Q: What does DFT (r2SCAN) give for β-Ga2O3 (C2/m) with Si on 2.5% of the Ga sites (9.5×10²⁰ cm⁻³) (periodic array of neutral dopants, site beside 4 O, at the undoped r2SCAN lattice) (remark: the same calculation in HSE06 missed its lab check)?
A: The change from spin-orbit coupling in the optical effective mass (undoped host with as many electrons in rigid bands) is 0.0 %.